Calculated properties

According to HSE06 on r²SCAN+rVV10 geometries, a brookite (TiO₂)_8 cell with 1 O missing and 2 Al occupying Ti positions (single SQS, relaxed to zero stress) (remark: the same calculation in r2SCAN+rVV10 missed its lab check; these methods wrongly put other TiO2 phases below rutile; the brookite cell's phonons weren't tested) has an energy relative to the rutile phase of -41.7 meV per formula unit.

At the r²SCAN+rVV10 level, an anatase TiO₂ supercell of 8 formula units with 1 Be substituting for Ti and 2 F for O (stress-free, lowest-energy arrangement identified) (remark: this method missed its lab check; these methods wrongly put other TiO2 phases below rutile) shows an energy relative to the rutile phase of 38.1 meV per formula unit.

At the r²SCAN+rVV10 level, anatase TiO₂:Gd,H (1 Gd replacing Ti, 1 interstitial H, 8-formula-unit cell) (stress-free, lowest-energy arrangement identified) (remark: this method missed its lab check; these methods wrongly put other TiO2 phases below rutile) shows an energy relative to the rutile phase of -6.4 meV per formula unit.

At the r²SCAN+rVV10 level, anatase TiO2 with 1 Be for Ti and 1 W for Ti in 8 formula units (lowest arrangement found, stress-free) (remark: this method missed its lab check; the rutile cell is partly reconstructed; these methods wrongly put other TiO2 phases below rutile) shows an energy relative to the rutile phase of 29.8 meV per formula unit.

According to LDA, Nd-doped, O-deficient anatase TiO₂ (2 Nd_Ti + 1 V_O in 16 f.u.) (stress-free, lowest-energy arrangement identified) (remark: the same calculation in r2SCAN+rVV10 missed its lab check; the rutile cell is partly reconstructed; the rutile cell can't hold a distortion that may lower it; these methods wrongly put other TiO2 phases below rutile) has an energy relative to the rutile phase of -28.9 meV per formula unit.

According to LDA, an anatase cell of 8 TiO₂ units with 4 In and 4 Ta occupying Ti positions (stress-free, lowest-energy arrangement identified) (remark: the same calculation in r2SCAN+rVV10 missed its lab check; these methods wrongly put other TiO2 phases below rutile) has an energy relative to the rutile phase of 35.3 meV per formula unit.

According to HSE06 on r²SCAN+rVV10 geometries, an anatase cell of 8 TiO₂ units with 1 Gd and 1 Ta occupying Ti positions (stress-free, lowest-energy arrangement identified) (remark: the same calculation in r2SCAN+rVV10 missed its lab check; these methods wrongly put other TiO2 phases below rutile) has an energy relative to the rutile phase of -115.8 meV per formula unit.

According to r²SCAN+rVV10, an anatase TiO₂ supercell of 16 formula units with 1 Sr substituting for Ti and 2 F for O (stress-free, lowest-energy arrangement identified) (remark: this method missed its lab check; the rutile cell can't hold a distortion that may lower it; these methods wrongly put other TiO2 phases below rutile) has an energy relative to the rutile phase of -60.6 meV per formula unit.